With r2SCAN+rVV10, we obtain for Ba7 Bi1 O2 Sb2 (I4/mmm) an imaginary part of the dielectric constant due to interband transitions at 0.5 eV of 13, an imaginary part of the dielectric constant due to interband transitions at 0.75 eV of 4.8, an imaginary part of the dielectric constant due to interband transitions at 1 eV of 1.7, an imaginary part of the dielectric constant due to interband transitions at 1.25 eV of 0.93, an imaginary part of the dielectric constant due to interband transitions at 1.5 eV of 0.91 and an imaginary part of the dielectric constant due to interband transitions at 2 eV of 3.6.

With r²SCAN, we obtain for Au1 La2 Sr1 (P4mm) an imaginary part of the dielectric constant due to interband transitions at 0.5 eV of 65, an imaginary part of the dielectric constant due to interband transitions at 0.75 eV of 37, an imaginary part of the dielectric constant due to interband transitions at 1 eV of 33, an imaginary part of the dielectric constant due to interband transitions at 1.25 eV of 33, an imaginary part of the dielectric constant due to interband transitions at 1.5 eV of 28 and an imaginary part of the dielectric constant due to interband transitions at 2 eV of 16.

With r²SCAN, we obtain for Ca2ScZn3 (Cmmm) an imaginary part of the dielectric constant due to interband transitions at 0.5 eV of 45, an imaginary part of the dielectric constant due to interband transitions at 0.75 eV of 24, an imaginary part of the dielectric constant due to interband transitions at 1 eV of 26, an imaginary part of the dielectric constant due to interband transitions at 1.25 eV of 18, an imaginary part of the dielectric constant due to interband transitions at 1.5 eV of 14 and an imaginary part of the dielectric constant due to interband transitions at 2 eV of 11.

Calculations on Ag4 Au2 Ba3 (C2/m) with r²SCAN yield an imaginary part of the dielectric constant due to interband transitions at 3 eV of 4.7 and an imaginary part of the dielectric constant due to interband transitions at 5 eV of 4.2.

Calculations on Y5P4O (I4) with r²SCAN yield an imaginary part of the dielectric constant due to interband transitions at 0.5 eV of 11, an imaginary part of the dielectric constant due to interband transitions at 0.75 eV of 7.7, an imaginary part of the dielectric constant due to interband transitions at 1 eV of 3.6, an imaginary part of the dielectric constant due to interband transitions at 1.25 eV of 1.5, an imaginary part of the dielectric constant due to interband transitions at 1.5 eV of 1.2 and an imaginary part of the dielectric constant due to interband transitions at 2 eV of 6.1.

With r²SCAN, we obtain for Mn2VGe (Fm-3m) an imaginary part of the dielectric constant due to interband transitions at 3 eV of 21 and an imaginary part of the dielectric constant due to interband transitions at 5 eV of 11.

With r²SCAN, we obtain for La1 Ni4 Sn2 (I4/mcm) an imaginary part of the dielectric constant due to interband transitions at 0.5 eV of 57, an imaginary part of the dielectric constant due to interband transitions at 0.75 eV of 36, an imaginary part of the dielectric constant due to interband transitions at 1 eV of 26, an imaginary part of the dielectric constant due to interband transitions at 1.25 eV of 25, an imaginary part of the dielectric constant due to interband transitions at 1.5 eV of 22 and an imaginary part of the dielectric constant due to interband transitions at 2 eV of 14.

With r²SCAN, we obtain for Ca1 Pd1 Sn6 (Amm2) an imaginary part of the dielectric constant due to interband transitions at 0.5 eV of 126, an imaginary part of the dielectric constant due to interband transitions at 0.75 eV of 99, an imaginary part of the dielectric constant due to interband transitions at 1 eV of 68, an imaginary part of the dielectric constant due to interband transitions at 1.25 eV of 49, an imaginary part of the dielectric constant due to interband transitions at 1.5 eV of 40 and an imaginary part of the dielectric constant due to interband transitions at 2 eV of 26.

Calculations on Cu1 Pd1 Se1 (C2/m) with r²SCAN yield an imaginary part of the dielectric constant due to interband transitions at 0.5 eV of 75, an imaginary part of the dielectric constant due to interband transitions at 0.75 eV of 44, an imaginary part of the dielectric constant due to interband transitions at 1 eV of 21, an imaginary part of the dielectric constant due to interband transitions at 1.25 eV of 13, an imaginary part of the dielectric constant due to interband transitions at 1.5 eV of 15 and an imaginary part of the dielectric constant due to interband transitions at 2 eV of 13.

Calculations on Rh1 Sc1 Sn2 (Cmcm) with r²SCAN yield an imaginary part of the dielectric constant due to interband transitions at 0.5 eV of 34, an imaginary part of the dielectric constant due to interband transitions at 0.75 eV of 33, an imaginary part of the dielectric constant due to interband transitions at 1 eV of 23, an imaginary part of the dielectric constant due to interband transitions at 1.25 eV of 26, an imaginary part of the dielectric constant due to interband transitions at 1.5 eV of 24 and an imaginary part of the dielectric constant due to interband transitions at 2 eV of 18.

Calculations on Ti1 W1 Zr1 (Imma) with r²SCAN yield an imaginary part of the dielectric constant due to interband transitions at 0.5 eV of 119, an imaginary part of the dielectric constant due to interband transitions at 0.75 eV of 55, an imaginary part of the dielectric constant due to interband transitions at 1 eV of 31, an imaginary part of the dielectric constant due to interband transitions at 1.25 eV of 37, an imaginary part of the dielectric constant due to interband transitions at 1.5 eV of 29 and an imaginary part of the dielectric constant due to interband transitions at 2 eV of 27.

With r²SCAN, we obtain for Pd1 Zn3 (I4/mmm) an imaginary part of the dielectric constant due to interband transitions at 0.5 eV of 71, an imaginary part of the dielectric constant due to interband transitions at 0.75 eV of 23, an imaginary part of the dielectric constant due to interband transitions at 1 eV of 11, an imaginary part of the dielectric constant due to interband transitions at 1.25 eV of 6.4, an imaginary part of the dielectric constant due to interband transitions at 1.5 eV of 4.5 and an imaginary part of the dielectric constant due to interband transitions at 2 eV of 9.9.

With r²SCAN, we obtain for Al4 La3 Pd4 (Immm) an imaginary part of the dielectric constant due to interband transitions at 3 eV of 12 and an imaginary part of the dielectric constant due to interband transitions at 5 eV of 6.6.

Calculations on Ir2 Pd1 V1 (Ama2) with r²SCAN yield an imaginary part of the dielectric constant due to interband transitions at 3 eV of 28 and an imaginary part of the dielectric constant due to interband transitions at 5 eV of 8.6.

With r2SCAN+rVV10, we obtain for Pd1 Se2 Te2 (C2/m) an imaginary part of the dielectric constant due to interband transitions at 3 eV of 6.7 and an imaginary part of the dielectric constant due to interband transitions at 5 eV of 4.6.

With r²SCAN, we obtain for Cu1 Zn1 Zr1 (Immm) an imaginary part of the dielectric constant due to interband transitions at 0.5 eV of 41, an imaginary part of the dielectric constant due to interband transitions at 0.75 eV of 36, an imaginary part of the dielectric constant due to interband transitions at 1 eV of 34, an imaginary part of the dielectric constant due to interband transitions at 1.25 eV of 34, an imaginary part of the dielectric constant due to interband transitions at 1.5 eV of 37 and an imaginary part of the dielectric constant due to interband transitions at 2 eV of 33.